Calculated properties

Formula; Case; Method; Remark; Electronic adsorption energy ΔE_ads, exothermic negative [eV]
H2O adsorbed on α-cristobalite SiO2(101) with 4.9 single silanols per nm²; coverage 0.61 per nm², intact; RPA+rSE@PBEsol//r2SCAN+rVV10; the same calculation in CCSD(T)-corrected RPA+rSE missed its lab check; -0.69